crystal; system; method; remark; result
amorphous InGaZnO₄; Zn atom (bonded to 4 O at 1.90 to 2.05 Å), defect-free, melt-quenched sample 7; LAK on r2SCAN geometries; "such values missed their lab check; a learned potential made the glass; the sign means little, as η is near 1"; quadrupole coupling C_Q of ⁶⁷Zn 19.3 MHz
α-cristobalite SiO2(101) with 4.9 single silanols per nm²; "C atom (in a molecule with no bond to the surface; bonded to 3 H and C; one of 2 alike) of intact adsorbed Hf(MeCp)2Me(OMe), coverage 0.61 per nm²"; PBEsol ΔSCF on r2SCAN+rVV10 geometries; not checked against measurements; core-level C 1s binding-energy shift (relative to C bonded to 3 H and C in gaseous Hf(MeCp)2Me(OMe)) -0.29 eV